Calculated properties

Calculations on a bilayer of H-WSTe (S-W-Te from the bottom) on H-WSTe (Te-W-S from the bottom) sliding from AbA BcB to AbA CaC stacking (sites labeled bottom to top, uppercase for anions and lowercase for cations) with LDA (remark: the same calculation in r2SCAN+rVV10 missed its lab check) yield a shear domain wall width (Frenkel-Kontorova model) of 3.72 nm.
With r2SCAN+rVV10, we obtain for a bilayer of WSSe (Se-W-S from the bottom) on WSSe (S-W-Se from the bottom) sliding from AbA BcB to AbA CaC stacking (at +4% biaxial strain, sites lettered from the bottom, anions in capitals) (remark: this method missed its lab check) a shear domain wall width (Frenkel-Kontorova model) of 4.02 nm.
With LDA, we obtain for bilayer α-In2Se3-type Al2Te3 with both fourfold sides at the interface, sliding from AcBbA BcCaB to AcBbA CaAbC stacking (sites labeled bottom to top, uppercase for anions and lowercase for cations) (remark: the same calculation in r2SCAN+rVV10 missed its lab check) a shear domain wall width (Frenkel-Kontorova model) of 4.01 nm.
With optB86b-vdW, we obtain for a parallel MoSi2N4 bilayer with the top layer sliding from AbBcBbA BcCaCcB to AbBcBbA CaAbAaC stacking (with +4% biaxial strain applied, stacking notation starts at the bottom, capitals mark anions) (remark: the same calculation in r2SCAN+rVV10 missed its lab check) a shear domain wall width (Frenkel-Kontorova model) of 6.11 nm.
With rev-vdW-DF2, we obtain for a parallel bilayer of boron phosphide sliding from Ab Bc to Ab Ca stacking (sites labeled bottom to top, uppercase for anions and lowercase for cations) (remark: the same calculation in r2SCAN+rVV10 missed its lab check) a shear domain wall width (Frenkel-Kontorova model) of 4.92 nm.
With LDA, we obtain for a bilayer of BiTeI (Te-Bi-I from the bottom) on BiTeI (I-Bi-Te from the bottom) sliding from AcB CaB to AcB AbC stacking (sites lettered from the bottom, anions in capitals) (remark: the same calculation in r2SCAN+rVV10 missed its lab check) a shear domain wall width (Frenkel-Kontorova model) of 2.08 nm.